Simulation summary

YGaAl₄N₆ in Cm, #8, +4.5% isotropic strain within the (100) plane / HSE06@PBE / calculated smallest direct gap: 3.731 eV
CdGe₂I₆ in P3̄m1, #164 / rVV10 / bulk modulus: 20 GPa
CoNi₂Si₆ in Immm, #71, uniaxial [100] strain of +3% / GFN1-xTB (tight binding) / volume: 14.5 Å³/atom
Hf₃Zr₃AlGe in R3̄, #148 / SevenNet-l3i5 (machine-learned potential) / elastic constant C44: 50.26 GPa / Poisson's ratio (Hill average): 0.342 / longitudinal speed of sound in a polycrystal: 4.112 km/s / transverse speed of sound in a polycrystal: 2.013 km/s / elastic Debye temperature: 247.3 K
Hf3Zr6V4Co in P63/mmc / DFT-PBE / lattice constant a: 8.774 Å / lattice constant c: 8.100 Å
PdZnP₄ in Pc, #7, uniaxially strained by -3% along [001], zero transverse strain / DFT-PBEsol / calculated smallest direct gap: 0.789 eV
MnCrTi₂O₆ in R3, #146 / DFT-PBEsol / density: 4.887 g/cm³ / mean distance to the nearest neighbour: 1.942 Å / lattice constant a: 5.033 Å / lattice constant c: 13.88 Å / mean distance from the Cr site to its 6 nearest neighbours: 1.988 Å
Bi₂S₃ in R3̄m, #166, +1.5% isotropic strain within the (0001) plane / PET-MAD-S 1.6+D3(BJ) (machine-learned potential) / energy relative to the unstrained cell: 3.414 meV/atom / mean in-plane stress, positive in tension: 1.379 GPa